With r2SCAN, we obtain for the ordered Sc0.5In0.5N (11-20) surface (R-3m) (film 9.9 angstroms in thickness) an ionisation energy of 4.40 eV.